{"formula": "Se vacancy with added 2 F near the interface of amorphous Al2O3 on monolayer WSe2", "case": "z = 1.6 Å into the WSe2 monolayer, with z = 0 at interface 1", "xc": "TASK", "remark": "one site in one model; includes a wider rearrangement of the stack; the same calculation in HSE06 missed its lab check", "trap energy above the valence band of 1L WSe2, 0/-1 transition [eV]": 0.98}
{"formula": "near-interface W vacancy in the amorphous HfO2/monolayer WSe2 stack", "case": "monolayer WSe2 side of interface 1, 3.2 Å in, site with 6 Se neighbours", "xc": "TASK", "remark": "one site in one model; the carrier is trapped on other atoms nearby; the same calculation in HSE06 missed its lab check", "trap energy above the valence band of 1L WSe2, -1/-2 transition [eV]": 0.83}